Calculated properties

compound & symmetry & theory & remark & energy relative to the composition-weighted average of SrCaAg$_6$ and SrCaMg$_6$ in their Pmm2 forms [meV per atom] \\
\hline
SrCaMg$_2$Ag$_4$ & #25 & PET-OMat-S (machine-learned potential) & doubtful: the cell and its end members may not have kept one structure & -106.9 \\